Computed values

1. CoNiGa2 (P4/mmm, tetragonal), (1,1) superlattice: WC calculated Eg 0.0 eV
2. Ta2NbMo3 (R-3m): HISS calculated Eg 0.0 eV
3. LaTeO (Cmce, orthorhombic): SevenNet-l3i5 (machine-learned potential) atomic volume 24 Å³ per atom
4. HfFeZn4 (F-43m, cubic): PBEsol atomic volume 14 Å³ per atom
5. Gd2SbO2 (I4/mmm, tetragonal): SOGGA (remark: doubtful: it includes the strain energy of another functional's geometry) ΔHf -2.7 eV atom⁻¹
6. SrCaMgH6 (P-3m1), 2 + 2 superlattice: r2SCAN hole effective mass (harmonic mean over directions) 0.480 mₑ
7. ordered In2Se0.5S0.5 (R3m, rhombohedral), (1,1) superlattice: HISS electronic density of states near the Fermi level (within about 0.4 eV) 0.264 states/eV per atom
8. Ti2GaC (R3m): PBEsol atomic volume 13 Å³ per atom
9. dizirconium carbide (Zr2C) (P-3m1, trigonal): PBEsol electronic density of states near the Fermi level (within about 0.4 eV) 0.830 states/eV per atom
10. cubic SrTiO3 (Pm-3m): SOGGA lowest photon energy hν with α ≥ 10 μm⁻¹ 2.612 eV, reflectivity at 589 nm 23.89 %, index of refraction at 589 nm 2.912, extinction coefficient at 589 nm 0.021, index of refraction at 193 nm 1.937, extinction coefficient at 193 nm 0.766; vs experiment: refractive index = 2.409 (single crystal, at 589 nm)
11. TiTaMo4 (F-43m, cubic): PBEsol+DMFT highest long-lived on-site d-electron moment in the paramagnetic (PM) phase 0.113 μB, largest instantaneous d-electron local moment 1.754 μB, ratio of the quasiparticle effective mass to the band mass 1.105
12. HfTiRhAu3 (P4mm, tetragonal), (1,1) superlattice: rMS-RPBEl ΔHf -0.7 eV atom⁻¹